{"formula": "Ti₇HfC", "sg": "P3m1", "xc": "r2SCAN meta-GGA", "formation energy [eV per atom]": -0.19}
{"formula": "ReFe₂Ba₃O₉", "sg": "P6₃/mmc", "xc": "r2SCAN meta-GGA", "formation energy [eV per atom]": -2.37}
{"formula": "BiK", "sg": "P2₁/c", "xc": "r2SCAN meta-GGA", "formation energy [eV per atom]": -0.49}
{"formula": "La3CI6", "sg": "P-1", "xc": "r2SCAN+rVV10", "formation energy [eV per atom]": -1.54}
{"formula": "RbNaCdO2", "sg": "Pnma", "xc": "HSE06 hybrid DFT", "formation energy [eV per atom]": -1.12}
{"formula": "CaSiBH", "sg": "P3m1", "xc": "DFT (PBE)", "formation energy [eV per atom]": -0.31}
{"formula": "V₂ZrH₄", "sg": "I4₁/a", "xc": "r2SCAN+D4", "formation energy [eV per atom]": -0.41}
{"formula": "BaY2O4", "sg": "Cmcm", "xc": "DFT (PBE)", "formation energy [eV per atom]": -3.25}
{"formula": "LuCs₃Cl₆", "sg": "I4/m", "xc": "r2SCAN+rVV10", "formation energy [eV per atom]": -2.50}
{"formula": "TiCrO₄", "sg": "Cmmm", "xc": "r2SCAN+rVV10", "formation energy [eV per atom]": -2.76}
{"formula": "CoNiF₆", "sg": "P2₁/c", "xc": "r2SCAN+U", "formation energy [eV per atom]": -1.98}
{"formula": "HgBaSe₂", "sg": "Cmc2₁", "xc": "r2SCAN+rVV10", "formation energy [eV per atom]": -1.35}